compound  symmetry  method  result
As7Re3  Im-3m  PBEsol  mean linear thermal expansion at 300 K in the full quasi-harmonic approximation by PBEsol 6.7 10⁻⁶/K; share of the other modes' expansion at 300 K that stiffening modes cancel, by PBEsol 0.0 %; mismatch with 8 × 10⁻⁶/K of the mean linear thermal expansion from 300 to 1000 K by PBEsol 1.1 10⁻⁶/K
BNb2Si3Zr3  P63/mcm  PBEsol  mean linear thermal expansion at 300 K in the full quasi-harmonic approximation by PBEsol 6.3 10⁻⁶/K; share of the other modes' expansion at 300 K that stiffening modes cancel, by PBEsol 0.0 %
Cu4DyMg  F-43m  PBEsol  mean linear thermal expansion at 300 K in the full quasi-harmonic approximation by PBEsol 15.9 10⁻⁶/K; share of the other modes' expansion at 300 K that stiffening modes cancel, by PBEsol 0.0 %; mismatch with 21 × 10⁻⁶/K of the mean linear thermal expansion at 300 K by PBEsol 6.3 10⁻⁶/K
CuHg2Mg3Sr3  P-62m  PBEsol  mean linear thermal expansion at 300 K in the full quasi-harmonic approximation by PBEsol 25.7 10⁻⁶/K; share of the positive part of the expansion at 300 K that modes with a negative Grüneisen parameter cancel, by PBEsol 0.0 %; adiabatic warming under pressure at 300 K by PBEsol 13.3 K/GPa
Er3Sc  Pm-3m  PBEsol  mean linear thermal expansion at 300 K in the full quasi-harmonic approximation by PBEsol 11.5 10⁻⁶/K; share of the other modes' expansion at 300 K that stiffening modes cancel, by PBEsol 0.0 %
CaCu4P2  P42/mnm  PBEsol  mean linear thermal expansion at 300 K in the full quasi-harmonic approximation by PBEsol 17.0 10⁻⁶/K; share of the other modes' expansion at 300 K that stiffening modes cancel, by PBEsol 0.0 %
PtSiTa  Pnma  PBEsol  mean linear thermal expansion at 300 K in the full quasi-harmonic approximation by PBEsol 8.7 10⁻⁶/K; share of the other modes' expansion at 300 K that stiffening modes cancel, by PBEsol 0.0 %; mismatch with 8 × 10⁻⁶/K of the mean linear thermal expansion from 300 to 1000 K by PBEsol 0.8 10⁻⁶/K
O6PdPt2Zn  Cmmm  PBEsol, fully quasi-harmonic  mean linear thermal expansion at 300 K in the full quasi-harmonic approximation by PBEsol 6.3 10⁻⁶/K